Simulation summary

Task: estimate the DFT-r2SCAN result for a Zn atom (bonded to 4 O; 3.51 Å from the defect) at interstitial H (charge -1; as H on metal; nearest metals Ga at 1.6 Å, In at 2.3 Å, Zn at 2.7 Å, Ga at 3.0 Å and Ga at 3.0 Å) in reduced-density amorphous InGaZnO<sub>4</sub> (ρ = 4.75 g cm⁻³) (remark: such values missed their lab check; a learned potential made the glass; usually not the lowest form at this charge; includes a lasting rearrangement of the glass).
Answer: C_Q (e²qQ/h) of ⁶⁷Zn 21.6 MHz and electric-field-gradient (EFG) asymmetry η 0.34